{"formula": "C2H4 adsorbed on the N-terminated (10-11) surface of ε-TaN", "xc": "rev-vdW-DF2", "minimum adsorbate–surface C–Ta distance [angstrom]": 2.16, "C–H bond distance in the adsorbate [angstrom]": 1.10, "C–C bond length in the adsorbate [angstrom]": 1.50}